{"formula": "diffusion of the Si self-interstitial along the coincidence interface of Si-terminated CoSi2(111) with N-terminated WC-type TaN(0001)", "case": "commensurate 7:12 interface supercell, rotated 10.9°, TaN strained -2.2%/-2.2%", "xc": "PBEsol", "remark": "the same calculation in r2SCAN missed its lab check; an idealized interface; the defect's lowest form includes an antisite, and might come apart; a lower structure may exist; the clean interface may be only metastable", "segregation energy from the same defect in bulk CoSi2 (negative if bound) [eV]": -2.07}
{"formula": "diffusion of the Co self-interstitial along the Σ11 (113)[1-10] symmetric tilt grain boundary in fluorite CoSi2", "xc": "r2SCAN", "remark": "not checked against measurements", "segregation energy from the same defect in bulk CoSi2 (negative if bound) [eV]": 0.22}
{"formula": "diffusion of the Si self-interstitial along the coincidence interface of Si-terminated CoSi2(111) with Ru(0001)", "case": "matched at 7:13 surface cells, rotated by 5.2°, Ru strained by 2% and 2%", "xc": "r2SCAN", "remark": "this method missed its lab check; an idealized interface; metastable, as the host can rebuild around the defect; the defect's lowest form includes an antisite, and might come apart", "segregation energy from the same defect in bulk CoSi2 (negative if bound) [eV]": -1.50}